Computed values

Formula & Space group & Functional & Remark & top zone-centre optical mode [cm-1] \\
\hline
ScAsSe₃ & P2₁/m & PBEsol & without LO-TO splitting & 279 \\
Pt₃W & Pm3̄m & HISS & without LO-TO splitting & 173 \\